formula, case, method, remark, result
IrO3* → IrO2* + O* on Ir(100), -, harmonic transition-state theory on RPBE//rev-vdW-DF2, "no saddle, as the path falls straight to the products", "log₁₀ of the forward rate constant kf (s⁻¹) at 200 °C 12.0; log₁₀ of the forward rate constant kf (s⁻¹) at 300 °C 12.1; log₁₀ of the forward rate constant kf (s⁻¹) at 400 °C 12.2; common logarithm of the rate constant of the back reaction in s⁻¹ per site, at 300 °C and unit coverages 2.6"
"Si2Cl6* → SiCl2SiCl3* + Cl* on F-precovered, Si-terminated tetragonal MoSi2(112) (12.1 F/nm²)", slab cell with a surface area of 1.24 nm², harmonic transition-state theory on RPBE//rev-vdW-DF2, "the surface itself rearranges; the layer rearranges into a higher form than its reference, and a lower one may exist; may include a further rebuilding of the surface; may be too fast, as any rise to the separated fragments isn't counted; the reactant is unbound in this method, so this means little", log₁₀ of the forward rate constant kf (s⁻¹) at 200 °C -50.8; log₁₀ of the forward rate constant kf (s⁻¹) at 300 °C -39.9; log₁₀ of the forward rate constant kf (s⁻¹) at 400 °C -32.3
reaction Ti(cyclo[CCHCHCHCH])(Cp)* → Ti(Cp)* + cyclo[CCHCHCHCH]* on N/Ti-terminated TiN(100), -, harmonic transition-state theory on RPBE//rev-vdW-DF2, -, "log₁₀ of the forward rate constant kf (s⁻¹) at 200 °C -5.4; log₁₀ of the forward rate constant kf (s⁻¹) at 300 °C -2.1; log₁₀ of the forward rate constant kf (s⁻¹) at 400 °C 0.3; common logarithm of the rate constant of the back reaction in s⁻¹ per site, at 300 °C and unit coverages 9.5"
the reaction SiHCl2* → SiCl2* + H* on Rh(100), -, harmonic transition-state theory on rev-vdW-DF2, this method missed its lab check on barriers; the saddle is mainly another motion than the bond's breaking, "log₁₀ of the forward rate constant kf (s⁻¹) at 200 °C 11.3; log₁₀ of the forward rate constant kf (s⁻¹) at 300 °C 11.5; log₁₀ of the forward rate constant kf (s⁻¹) at 400 °C 11.6; common logarithm of the rate constant of the back reaction in s⁻¹ per site, at 300 °C and unit coverages 4.3"
elementary step Ni(CH2CHCH2)* → Ni* + CH2CHCH2* on the Al-terminated Ni2Al3(10-11) slab, -, harmonic transition-state theory on RPBE//rev-vdW-DF2, -, "log₁₀ of the forward rate constant kf (s⁻¹) at 200 °C 3.6; log₁₀ of the forward rate constant kf (s⁻¹) at 300 °C 5.2; log₁₀ of the forward rate constant kf (s⁻¹) at 400 °C 6.4; common logarithm of the rate constant of the back reaction in s⁻¹ per site, at 300 °C and unit coverages 7.1"
CH2CHCH2* dissociation to CH2CCH2* + H* on the (111) face of Si-terminated NiSi2 carrying 5.2 CH3 per nm², slab cell with a surface area of 1.15 nm², harmonic transition-state theory on r2SCAN+rVV10//rev-vdW-DF2, the same calculation in rev-vdW-DF2 missed its lab check on clean surfaces' barriers, "log₁₀ of the forward rate constant kf (s⁻¹) at 200 °C 1.2; log₁₀ of the forward rate constant kf (s⁻¹) at 300 °C 3.1; log₁₀ of the forward rate constant kf (s⁻¹) at 400 °C 4.4; common logarithm of the rate constant of the back reaction in s⁻¹ per site, at 300 °C and unit coverages 3.9"
reaction Ru(Me-amd)2(CO)2* → Ru(Me-amd)(CO)2* + Me-amd* on Ru(0001), "Me-amd: N,N'-dimethylacetamidinate", harmonic transition-state theory on RPBE//rev-vdW-DF2, DFT didn't follow the whole path, log₁₀ of the forward rate constant kf (s⁻¹) at 200 °C 13.0; log10 of the fraction of gas-phase collisions with the surface that lead to reaction at 300 °C -5.0
Al(CH3)2Cl* → Al(CH3)2* + Cl* step on NiAl(110) with Al/Ni termination and a dmap precoverage of 2.4 nm⁻², "1.64 nm² cell, dmap: 1-dimethylamino-2-propoxide", harmonic transition-state theory on r2SCAN+rVV10//rev-vdW-DF2, "the same calculation in rev-vdW-DF2 missed its lab check on clean surfaces' barriers; the layer has a lower arrangement that the search missed; may be too fast, as any rise to the separated fragments isn't counted", log₁₀ of the forward rate constant kf (s⁻¹) at 200 °C 10.1; log₁₀ of the forward rate constant kf (s⁻¹) at 300 °C 10.6; log₁₀ of the forward rate constant kf (s⁻¹) at 400 °C 10.9
*Si2Cl6 → *SiCl2SiCl3 + *Cl on the Co/Si-terminated CoSi2(110) facet, -, harmonic transition-state theory on r2SCAN+rVV10//rev-vdW-DF2, the same calculation in rev-vdW-DF2 missed its lab check on barriers; DFT didn't follow the whole path, "log₁₀ of the forward rate constant kf (s⁻¹) at 200 °C 7.6; log₁₀ of the forward rate constant kf (s⁻¹) at 300 °C 8.4; log₁₀ of the forward rate constant kf (s⁻¹) at 400 °C 8.9; common logarithm of the rate constant of the back reaction in s⁻¹ per site, at 300 °C and unit coverages -3.1; log10 of the fraction of gas-phase collisions with the surface that lead to reaction at 300 °C -3.1"
the reaction Ru(Me-amd)2(CO)2* → Ru(CH3NC(CH3)NCH2)(Me-amd)(CO)2* + H* on Al-terminated RuAl(100) precovered with 22.3 Ru per nm², "1.61 nm² cell, Me-amd: N,N'-dimethylacetamidinate", harmonic transition-state theory on optB88-vdW//rev-vdW-DF2, "the same calculation in rev-vdW-DF2 missed its lab check on clean surfaces' barriers; an adsorbed state may be short-lived; the search may have missed a lower arrangement of the layer; may be too fast, as any rise to the separated fragments isn't counted", log₁₀ of the forward rate constant kf (s⁻¹) at 200 °C 9.0; log₁₀ of the forward rate constant kf (s⁻¹) at 300 °C 9.8; log₁₀ of the forward rate constant kf (s⁻¹) at 400 °C 10.3
reaction ScCp2Cl* → ScCp2* + Cl* on Al/Sc-terminated Al3Sc(111) precovered with 6.9 Cl per nm², slab cell with a surface area of 2.03 nm², harmonic transition-state theory on rev-vdW-DF2, "this method missed its lab check on clean surfaces' barriers; an adsorbed state may be short-lived; the barrier may be too high, as the path starts above the reactants' lowest state; may be too fast, as any rise to the separated fragments isn't counted", log₁₀ of the forward rate constant kf (s⁻¹) at 200 °C 2.6; log₁₀ of the forward rate constant kf (s⁻¹) at 300 °C 4.2; log₁₀ of the forward rate constant kf (s⁻¹) at 400 °C 5.2
MoO2Br2(a) → MoOBr2(a) + O(a) on the Mo(321) surface with a preadsorbed oxygen density of 10.8 atoms/nm², slab cell with a surface area of 1.11 nm², harmonic transition-state theory on rev-vdW-DF2, "this method missed its lab check on clean surfaces' barriers; the layer rearranges into a higher form than its reference, and a lower one may exist; the barrier may be too high, as the path starts above the reactants' lowest state; the saddle has no imaginary mode on a rigid slab; the surface itself rearranges; may be too fast, as any rise to the separated fragments isn't counted", log₁₀ of the forward rate constant kf (s⁻¹) at 200 °C 0.5; log₁₀ of the forward rate constant kf (s⁻¹) at 300 °C 2.6; log₁₀ of the forward rate constant kf (s⁻¹) at 400 °C 4.0
elementary step Co(CH2CHCH2)(CO)3* + O* → Co(CH2CHCH)(CO)3* + OH* on Co(0001), -, harmonic transition-state theory on RPBE//rev-vdW-DF2, a ligand is bound by another atom than usual, log10 of the forward reaction rate per site in s⁻¹ at unit coverages and 200 °C 1.9; log10 of the forward reaction rate per site in s⁻¹ at unit coverages and 300 °C 3.9; log10 of the forward reaction rate per site in s⁻¹ at unit coverages and 400 °C 5.3
elementary step Al(CH3)Cl2* → Al(CH3)Cl* + Cl* on the Al/Cu-terminated θ-CuAl2(101) surface, -, harmonic transition-state theory on r2SCAN+rVV10//rev-vdW-DF2, the same calculation in rev-vdW-DF2 missed its lab check on barriers, "log₁₀ of the forward rate constant kf (s⁻¹) at 200 °C 12.6; log₁₀ of the forward rate constant kf (s⁻¹) at 300 °C 12.7; log₁₀ of the forward rate constant kf (s⁻¹) at 400 °C 12.8; common logarithm of the rate constant of the back reaction in s⁻¹ per site, at 300 °C and unit coverages 12.2; log10 of the fraction of gas-phase collisions with the surface that lead to reaction at 300 °C 0.0"
reaction of adsorbed MoCl4 with adsorbed H to form adsorbed MoCl3 and adsorbed HCl on the Si-terminated (110) facet of Mo5Si3, -, harmonic transition-state theory on RPBE//rev-vdW-DF2, "a bond is so stretched that an adsorbate may be little more than its pieces; the barrier may be far too high, as the path may not begin at the reactant's lowest pose; the path may not begin at the reactant's pose; only an estimate, as no saddle converged; further bonds break past the saddle", log10 of the forward reaction rate per site in s⁻¹ at unit coverages and 200 °C -9.7; log10 of the forward reaction rate per site in s⁻¹ at unit coverages and 300 °C -5.6; log10 of the forward reaction rate per site in s⁻¹ at unit coverages and 400 °C -2.7
"SiH3CH3* → SiH2CH3* + H* on Cl-precovered, Si-terminated NbSi2(10-12) (9.1 Cl/nm²)", slab cell with a surface area of 1.53 nm², harmonic transition-state theory on RPBE//rev-vdW-DF2, "the surface itself rearranges; an adsorbed state may be short-lived; the layer has a lower arrangement that the search missed; the layer rearranges into a higher form than its reference, and a lower one may exist; the search may have missed a lower arrangement of the layer; may include a further rebuilding of the surface; the barrier may be far too high, as the top wasn't joined to the reactant; getting through the layer probably has a higher barrier; no saddle, as the path falls straight to the products; the reactant is unbound in this method, so this means little", log₁₀ of the forward rate constant kf (s⁻¹) at 200 °C 1.9; log₁₀ of the forward rate constant kf (s⁻¹) at 300 °C 3.4; log₁₀ of the forward rate constant kf (s⁻¹) at 400 °C 4.4
Si2H6* → SiH3SiH2* + H* on Si-terminated IrSi(011) (b < a < c) with 7.6 Si nm⁻² preadsorbed, slab cell with a surface area of 1.57 nm², harmonic transition-state theory on r2SCAN+rVV10//rev-vdW-DF2, the same calculation in rev-vdW-DF2 missed its lab check on clean surfaces' barriers, "log₁₀ of the forward rate constant kf (s⁻¹) at 200 °C 10.7; log₁₀ of the forward rate constant kf (s⁻¹) at 300 °C 10.9; log₁₀ of the forward rate constant kf (s⁻¹) at 400 °C 11.0; common logarithm of the rate constant of the back reaction in s⁻¹ per site, at 300 °C and unit coverages 0.5; log10 of the fraction of gas-phase collisions with the surface that lead to reaction at 300 °C -0.8"
reaction PtF6* + H* → PtF5* + HF* on Si-terminated PtSi(011) (axes b < a < c) precovered with 2.5 H per nm², slab cell with a surface area of 1.58 nm², harmonic transition-state theory on optB88-vdW//rev-vdW-DF2, "the same calculation in rev-vdW-DF2 missed its lab check on clean surfaces' barriers; it may split as it lands; a lower path, on which other bonds change too, may exist; the path may rise further; only an estimate, as no saddle converged; may be too fast, as any rise to the separated fragments isn't counted; further bonds break past the saddle", log10 of the forward reaction rate per site in s⁻¹ at unit coverages and 200 °C 2.0; log10 of the forward reaction rate per site in s⁻¹ at unit coverages and 300 °C 4.0; log10 of the forward reaction rate per site in s⁻¹ at unit coverages and 400 °C 5.4
Me-amd(ads) → CH3NC(CH3)NCH2(ads) + H(ads) on Cu(111), "Me-amd: N,N'-dimethylacetamidinate", harmonic transition-state theory on rev-vdW-DF2, this method missed its lab check on barriers, "log₁₀ of the forward rate constant kf (s⁻¹) at 200 °C 1.4; log₁₀ of the forward rate constant kf (s⁻¹) at 300 °C 3.4; log₁₀ of the forward rate constant kf (s⁻¹) at 400 °C 4.8; common logarithm of the rate constant of the back reaction in s⁻¹ per site, at 300 °C and unit coverages 8.0"
reaction CN* → C* + N* on Al/Co-terminated CoAl(110) precovered with 4.4 N per nm², slab cell with a surface area of 0.91 nm², harmonic transition-state theory on RPBE//rev-vdW-DF2, the surface itself rearranges, log₁₀ of the forward rate constant kf (s⁻¹) at 200 °C -8.4; log₁₀ of the forward rate constant kf (s⁻¹) at 300 °C -4.7; log₁₀ of the forward rate constant kf (s⁻¹) at 400 °C -2.0
the reaction NiCp(NO)* → Ni(NO)* + (Cp)* on Ni/Si-terminated NiSi(111) precovered with 5.2 Cl per nm², 1.16 nm² cell, harmonic transition-state theory on RPBE//rev-vdW-DF2, "the layer rearranges into a higher form than its reference, and a lower one may exist; the saddle has no imaginary mode on a rigid slab; the surface itself rearranges; the search may have missed a lower arrangement of the layer; a lower path may have been missed; DFT didn't follow the whole path; may be too fast, as any rise to the separated fragments isn't counted; the reactant is unbound in this method, so this means little", log₁₀ of the forward rate constant kf (s⁻¹) at 200 °C -9.1; log₁₀ of the forward rate constant kf (s⁻¹) at 300 °C -5.4; log₁₀ of the forward rate constant kf (s⁻¹) at 400 °C -2.7
the reaction CCHCHC(O)CCHCHC* → CCHCHCO* + CCHCHC* on Pt(111), -, harmonic transition-state theory on rev-vdW-DF2, this method missed its lab check on barriers, "log₁₀ of the forward rate constant kf (s⁻¹) at 200 °C 4.1; log₁₀ of the forward rate constant kf (s⁻¹) at 300 °C 5.7; log₁₀ of the forward rate constant kf (s⁻¹) at 400 °C 6.8; common logarithm of the rate constant of the back reaction in s⁻¹ per site, at 300 °C and unit coverages 0.6"
the reaction SiCH3* → CH3* + Si* on Si-terminated HfSi(210) (axes b < c < a), -, harmonic transition-state theory on optB88-vdW//rev-vdW-DF2, the same calculation in rev-vdW-DF2 missed its lab check on barriers, "log₁₀ of the forward rate constant kf (s⁻¹) at 200 °C 5.5; log₁₀ of the forward rate constant kf (s⁻¹) at 300 °C 6.7; log₁₀ of the forward rate constant kf (s⁻¹) at 400 °C 7.5; common logarithm of the rate constant of the back reaction in s⁻¹ per site, at 300 °C and unit coverages 9.6"
H loss from Ti(CH3)Cl3* to form Ti(CH2)Cl3* and H* on the Si-terminated (111) facet of C54-type TiSi2 already bearing 17.6 Ti adatoms per nm², slab cell with a surface area of 1.36 nm², harmonic transition-state theory on RPBE//rev-vdW-DF2, "the program warned about an electronic state; it may split as it lands; may be too fast, as any rise to the separated fragments isn't counted", log₁₀ of the forward rate constant kf (s⁻¹) at 200 °C 9.3; log₁₀ of the forward rate constant kf (s⁻¹) at 300 °C 9.9; log₁₀ of the forward rate constant kf (s⁻¹) at 400 °C 10.4
the reaction H2* → 2 H* on Ni-terminated δ-Ni2Si(100) (axes b < a < c) precovered with 11.5 H per nm², 1.05 nm² cell, harmonic transition-state theory on optB88-vdW//rev-vdW-DF2, the same calculation in rev-vdW-DF2 missed its lab check on clean surfaces' barriers, "log₁₀ of the forward rate constant kf (s⁻¹) at 200 °C 7.6; log₁₀ of the forward rate constant kf (s⁻¹) at 300 °C 8.5; log₁₀ of the forward rate constant kf (s⁻¹) at 400 °C 9.2; common logarithm of the rate constant of the back reaction in s⁻¹ per site, at 300 °C and unit coverages 13.1; log10 of the unblocked reaction probability per gas-surface encounter at 300 °C (no blocking by the layer) -5.2"
cleavage of CH2CCHC(CH2)O* into CH2CCHCCH2* and O* on Al/Cu-terminated η2-CuAl(001) (setting with b shortest and a longest), -, harmonic transition-state theory on RPBE//rev-vdW-DF2, a much lower path may exist, "log₁₀ of the forward rate constant kf (s⁻¹) at 200 °C -4.0; log₁₀ of the forward rate constant kf (s⁻¹) at 300 °C -1.0; log₁₀ of the forward rate constant kf (s⁻¹) at 400 °C 1.1; common logarithm of the rate constant of the back reaction in s⁻¹ per site, at 300 °C and unit coverages -4.5"
reaction Ta(N(CH3)2)5(NH)* + H* → Ta(N(CH3)2)4(NH)* + HN(CH3)2* on N-terminated ε-TaN(10-11), -, harmonic transition-state theory on r2SCAN+rVV10//rev-vdW-DF2, the same calculation in rev-vdW-DF2 missed its lab check on barriers, "log10 of the forward reaction rate per site in s⁻¹ at unit coverages and 200 °C -6.6; log10 of the forward reaction rate per site in s⁻¹ at unit coverages and 300 °C -3.0; log10 of the forward reaction rate per site in s⁻¹ at unit coverages and 400 °C -0.5; common logarithm of the rate constant of the back reaction in s⁻¹ per site, at 300 °C and unit coverages -21.5"
SiCl(CH3)3* dissociation into SiCl(CH3)2* and CH3* on Ni(111), -, harmonic transition-state theory on optB88-vdW//rev-vdW-DF2, "the same calculation in rev-vdW-DF2 missed its lab check on barriers; a lower path, on which other bonds change too, may exist", "log₁₀ of the forward rate constant kf (s⁻¹) at 200 °C -4.3; log₁₀ of the forward rate constant kf (s⁻¹) at 300 °C -1.6; log₁₀ of the forward rate constant kf (s⁻¹) at 400 °C 0.4; common logarithm of the rate constant of the back reaction in s⁻¹ per site, at 300 °C and unit coverages -4.6; log10 of the fraction of gas-phase collisions with the surface that lead to reaction at 300 °C -11.8"
SiH3Cl* dissociation to SiH2Cl* + H* on the (110) face of Si-terminated Mo3Si carrying 3.7 N(CH3)2 per nm², slab cell with a surface area of 1.35 nm², harmonic transition-state theory on rev-vdW-DF2, "this method missed its lab check on clean surfaces' barriers; an adsorbed state may be short-lived; the layer rearranges into a higher form than its reference, and a lower one may exist; the search may have missed a lower arrangement of the layer", log₁₀ of the forward rate constant kf (s⁻¹) at 200 °C 10.4; log₁₀ of the forward rate constant kf (s⁻¹) at 300 °C 10.9; log₁₀ of the forward rate constant kf (s⁻¹) at 400 °C 11.3